First-principles data

Compound  Space group  Functional  net magnetization [μ_B/atom]
Cu(OH)Br  P21/c  HSE06+D3  0.0
Co₂Fe₂ZrMg  #44  r2SCAN meta-GGA  1.2
Cd4Nb2O9  P-3c1  r2SCAN meta-GGA  0.0
CdBiO₂Br  #107  r2SCAN+rVV10  0.0
AlCoNa₂O₄  #10  r2SCANh  0.0
AuNiTe  #62  r2SCAN+rVV10  0.0
V9InSn2  Cmcm  DFT (PBEsol)  0.0
TiBa₄As₄  #218  HSEsol  0.0